formula, space group, functional, result, measured
Pd6Na2B, #225, r2SCAN meta-GGA, density 8.52 g/cm³; energy above competing phases -3 meV/atom; cohesive energy 3.92 eV/atom; states at Fermi level 0.40 per eV per atom, -
tokyoite (Ba2MnV2O9H), -, r2SCAN+U, density 4.66 g/cm³; energy above competing phases -21 meV/atom, -
GaVO4, Cmcm, r2SCAN meta-GGA, density 4.46 g/cm³; energy above competing phases -15 meV/atom; cohesive energy 5.48 eV/atom, -
Sn2BaP2, #105, r2SCAN meta-GGA, density 4.79 g/cm³; energy above competing phases 58 meV/atom; cohesive energy 3.62 eV/atom, -
VNb2C2, #15, r2SCAN meta-GGA, density 7.04 g/cm³; energy above competing phases 59 meV/atom; cohesive energy 7.14 eV/atom; states at Fermi level 0.52 per eV per atom, -
Al3PtLa, #107, r2SCAN meta-GGA, density 6.75 g/cm³; energy above competing phases -17 meV/atom; cohesive energy 5.00 eV/atom; states at Fermi level 0.48 per eV per atom, -
chalcopyrite AlAgS2, -, r2SCAN meta-GGA, density 3.90 g/cm³; energy above competing phases -80 meV/atom; cohesive energy 4.00 eV/atom, density 3.94 g/cm³ (chalcopyrite)
ZrGeSb, P4/nmm, r2SCAN meta-GGA, density 7.45 g/cm³; energy above competing phases 3 meV/atom; cohesive energy 4.68 eV/atom; states at Fermi level 0.32 per eV per atom, -